Si diffusion in the Mo bulk was studied in PBEsol (remark: the same calculation in r2SCAN missed its lab check), where its activation energy including any defect formation equals 4.08 eV.
copper diffusing along a symmetric Σ3 (111)[1-10] tilt boundary in FCC rhodium was studied in PBEsol (remark: the same calculation in r2SCAN missed its lab check), where its activation energy including any defect formation (along [1-10]) equals 3.45 eV, its activation energy including any defect formation (along [11-2]) equals 3.45 eV, its activation energy in the easiest direction minus the bulk's equals -0.33 eV and its activation energy in the easiest direction minus the bulk's, plus the segregation energy equals -0.44 eV.
Within RPBE, C diffusion along the coincidence interface of Ru(0001) with N-terminated wurtzite AlN(000-1) (matched at 4:3 surface cells, rotated by 30°, AlN strained by 0.5% and 0.5%) (remark: the same calculation in r2SCAN missed its lab check; an idealized interface) is found to have an activation energy including any defect formation (along [2-1-10]) of 1.46 eV, an activation energy including any defect formation (along [01-10]) of 1.46 eV, an activation energy in the easiest direction minus the bulk's of 0.07 eV and an activation energy in the easiest direction minus the bulk's, plus the segregation energy of -0.51 eV.
Ir diffusion in bulk hcp Ru was studied in RPBE (remark: the same calculation in r2SCAN missed its lab check), where its activation energy including any defect formation equals 5.02 eV.